First-principles data

the reaction MoO(OH)Br2* → MoO2Br2* + H* on Mo(321) by rev-vdW-DF2 (remark: this method puts whole depositions too far uphill) -> reaction energy at infinite separation of the adsorbed species -1.05 eV
hydrogenated amorphous silicon carbonitride (SiCN:H) with 39% H (modelled as Si36N22C28H54), reaction Si-C + CH3OH → Si-OCH3 + H-C of one molecule with one Si-C bond, at one 1.9 Å bond picked as typical, with the attacked Si bonded to 1 N and 3 C, and the leaving C to 1 H and 3 Si at angles of 104°, 110° and 121° to the bond by rev-vdW-DF2 on r2SCAN+rVV10 geometries (remark: the same calculation in r2SCAN+rVV10 missed its lab check on reaction energies; the glass is a bond-switching model) -> product-state energy with the free molecule plus empty glass as the zero of energy (negative = more stable) 1.65 eV
SiOCH, modeled as methylated amorphous SiO2 with 2.8 Si-CH3 and 1.4 OH per nm², reaction O-H* + HfCl4 → O-HfCl3* + HCl, 1.45 nm² cell by rev-vdW-DF2//r2SCAN+rVV10 (remark: not checked against measurements; one patch of a glass that a learned potential made; the slab may have a lower form) -> reaction energy to the adsorbed products, relative to the separated reactants -0.45 eV, overall energy change of reaction from isolated reactants to isolated products -0.17 eV, energy of the separated products relative to the separated reactants, with surface annealing -0.26 eV, energy required to desorb the gaseous product 0.27 eV
reaction Ru(cod)(CO)* → Ru(CO)* + cod* on Ru(0001), cod: 1,5-cyclooctadiene by r2SCAN+rVV10//rev-vdW-DF2 (remark: this method puts whole depositions too far uphill) -> reaction energy at infinite separation of the adsorbed species 0.05 eV
MoO2(NH2)Cl(a) + H(a) → MoO2(NH2)(a) + HCl(a) step on a β-Mo2N(001) slab with both Mo and N in the terminating layer by optB88-vdW//rev-vdW-DF2 (remark: this method puts whole depositions too far uphill) -> reaction energy at infinite separation of the adsorbed species 2.40 eV
clean (0001) facet of Co, reaction AcOH → OAc* + H* (by O-H scission; AcOH = acetic acid), 0.84 nm² cell by r2SCAN+rVV10 (remark: not checked against measurements) -> reaction energy with the products still adsorbed and the surface annealed, referenced to the separated reactants -1.79 eV
clean Si(001)-2×1, reaction GeH2(g) → GeH2* (addition to dangling bonds; the Ge atom bridges the two sites) at the two atoms of one dimer (bare Si and bare Si), 2.36 nm² cell by HSE06-D3(BJ)//r2SCAN+rVV10 (remark: not checked against measurements) -> product energy referenced to the separated reactants -3.03 eV
bare Ir(111) facet, reaction W(CO)5* → W(CO)4* + CO* (further dissociation; following W(CO)6 → W(CO)5* + CO*; the grafted W is bonded to three Ir of the surface), 1.02 nm² cell by rev-vdW-DF2//r2SCAN+rVV10 (remark: not checked against measurements) -> E_rxn -0.38 eV, reaction energy to the product, at the best site found -0.61 eV
*CH3 decomposition to *CH2 + *H over Rh(111) already covered by 7.9 CH3/nm², 1.01 nm² cell by rev-vdW-DF2 (remark: not checked against measurements; the layer rearranges into a higher form than its reference, and a lower one may exist; the search may have missed a lower arrangement of the layer) -> reaction energy at infinite separation of the adsorbed species 0.18 eV
clean (111) facet of Cu, reaction [C6H6N]* + Hf(NO3)4 → NO3* + [C6H6N]Hf(NO3)3 at a full inhibitor layer of aniline (bound by aniline → C6H6N* + ½ H2; 5.4 per nm²), less one molecule per cell,, 1.48 nm² cell by rev-vdW-DF2//r2SCAN+rVV10 (remark: not checked against measurements; a surface atom is drawn up, over an unknown barrier) -> reaction energy to the adsorbed products, relative to the separated reactants 0.30 eV, overall energy change of reaction from isolated reactants to isolated products 1.15 eV
SiHF3* dissociation to SiF3* + H* at the (110) surface of tungsten by RPBE//rev-vdW-DF2 (remark: not checked against measurements) -> reaction energy at infinite separation of the adsorbed species -1.31 eV
hydroxylated tetragonal SrTiO3(001), SrO-ended, with 3.3 OH that bridge two Sr and 3.3 lattice OH per nm², etch step HCl(g) → Cl (on 2 Sr) + H (on 1 OH) (HCl splitting its H-Cl bond, starting over Sr and O), 1.21 nm² cell by RPBE//r2SCAN+rVV10 (remark: not checked against measurements; the surface is metastable, as it has a lower form) -> energy of reaction, separated reactants to product -1.33 eV, ΔE_rxn for the same dissociation from isolated reactants to the lowest-energy product located (not necessarily the bonding shown in the equation) -1.45 eV